{"formula": "Al2Ga3InP4As2", "sg": "#8", "xc": "hybrid DFT (HSE06)", "remark": "doubtful: it includes the strain energy of another functional's geometry", "mixing energy relative to Ga2AlP2As and In2AlP2As in the Cm structure [meV atom⁻¹]": 10.28}